Computed values

Ir(cyclo[C(CHCH3)CHCHCHCH])(chd) adsorbed on Ir(111), chd: 1,3-cyclohexadiene; rev-vdW-DF2; shortest bond from adsorbate Ir to surface Ir 2.46 Å; shortest bond from adsorbate C to surface Ir 2.10 Å; longest C-C bond length within the adsorbate 1.53 Å; longest Ir-C bond length within the adsorbate 2.27 Å